Cs3RbCu2P2 (space group Pm), -3.6% biaxial strain in the (100) plane by PBEsol (remark: without LO-TO splitting) → highest phonon wavenumber at q = 0 (without LO–TO splitting) 350 cm-1